Computed values

* AlInAsSb (space group Pmmn, no. 59): HSE06 calculated electronic band gap 0.00 eV
* YBaBS4 (space group C2/m, no. 12): HSE06 calculated electronic band gap 2.55 eV
* Sn2AuPt9 (space group P4/mmm, no. 123), +3% equibiaxial strain in (001): HSE06 calculated electronic band gap 0.00 eV
* Al4Ga2ScP7 (space group Imm2, no. 44): HSE06 calculated electronic band gap 1.90 eV
* PrKS2 (space group R-3m, no. 166): HSE06 calculated electronic band gap 0.00 eV
* Ni2Co7Y3 (space group R-3m, no. 166): PBEsol+DMFT calculated electronic band gap 0.00 eV
* MoTi4HfSi4 (space group P4/m, no. 83), ε_[110] = -2.4%, uniaxial: PBEsol+DMFT calculated electronic band gap 0.00 eV
* CdHgSeTe (space group Pmm2, no. 25), Pmm2 atomic arrangement with 67% mixed pairs: r²SCAN (remark: doubtful: the gap is so narrow that the bands may be crossed or inverted) calculated electronic band gap 0.09 eV